DFT results

r2SCAN + spin-orbit coupling predicts that VW2Se4S2 in P3m1 has an anisotropy constant K of -0.089 MJ/m³, a magneto-crystalline anisotropy energy E_MCA of -0.10 meV per magnetic atom and a μ₀M_spin of 0.07 T.